Simulation summary

- AgCr₃O₈ (C2/m): r2SCAN meta-GGA cell volume per atom 13 Å³/atom
- Y₃Ge₅ (Fdd2): RPBE RPBE ΔE_ads(*H) -0.22 eV
- Cu₂BeSnS₄ (I4̄2m): r2SCAN meta-GGA cell volume per atom 18 Å³/atom
- Cu₂MoO₄ (P1̄): r2SCAN meta-GGA computed VBM–CBM gap 0.6 eV
- Li₂₄Nb₇VO₃₂ (R3m): r2SCAN meta-GGA magnetic moment 0.0 μ_B/atom
- Sr₂₄FeIr₇O₄₈ (P1̄): r2SCAN meta-GGA B0 104 GPa
- NiSiO₃ (C2/c): r²SCAN+U computed direct band gap 3.66 eV
- YRuB₂ (Pnma): r2SCAN meta-GGA B0 191 GPa
- rhombohedral perovskite LaAlO₃, Pdᵢ defect: r²SCAN, against HSE06's band edges donor level below the CBM 1.78 eV, deepest defect transition level, from the nearer of the VBM and CBM 2.51 eV
- SrCaAl₄O₈ (Imm2), (211) face: r2SCAN meta-GGA surface energy per unit area 1.6 J/m^2
- chalcopyrite LiInTe₂: HSE06 hybrid DFT computed VBM–CBM gap 2.3 eV; vs experiment: band gap 1.46 eV (chalcopyrite)
- Zn₂SiO₄ phase III: evGW0 computed VBM–CBM gap 6.2 eV; vs experiment: Zn2SiO4 (willemite, R-3): band gap 5.4 eV
- ThRh₃Zn₂ (P3̄m1): r2SCAN meta-GGA B0 156 GPa
- ordered MgTe₀.₂Se₀.₈ (I4̄): r2SCAN meta-GGA cell volume per atom 28 Å³/atom
- Ba2TiSi2O8 (P4bm): r2SCAN meta-GGA magnetic moment 0.0 μ_B/atom
- SrAl2Ge2 (P-3m1), (10-12) surface: r2SCAN meta-GGA work function φ 2.8 eV